Computed values

We ran ωB97X-D3(BJ) on gaseous [LiBr]2 (name: lithium bromide dimer) and found that its partial charge per Li atom (Hirshfeld) is 0.40 e and its partial charge per Br atom (Hirshfeld) is -0.40 e.